With DFT-r2SCAN, we obtain for a Hf_Si center in diamond cubic Si a distance from the Hf atom to its nearest neighbour, Si (charge +2) of 2.58 Å, a displacement of the Hf atom from the lattice site (charge +2) of 0.88 Å, a distance from the Hf atom to its nearest neighbour, Si (charge +1) of 2.55 Å, a displacement of the Hf atom from the lattice site (charge +1) of 0.84 Å, a distance from the Hf atom to its nearest neighbour, Si (charge 0) of 2.51 Å and a displacement of the Hf atom from the lattice site (charge 0) of 0.88 Å.